| Formula | System | Functional | Remark | Effective electron–electron correlation energy U [eV] |
|---|---|---|---|---|
| interstitial O in amorphous InGaZnO4 of low density (4.75 g/cm³) | at a site where it rests at charge 0 as a peroxide ion, with O bonded to Ga at 1.89 Å, In at 2.15 Å, and O bonded to Zn at 2.05 Å, In at 2.22 Å | HSE06 (relaxed in HSE06) | a learned potential made the glass; not checked against measurements, and a related check on crystals missed; one site in one model; includes a lasting rearrangement of the glass; a lower form of another sort isn't counted | -1.00 |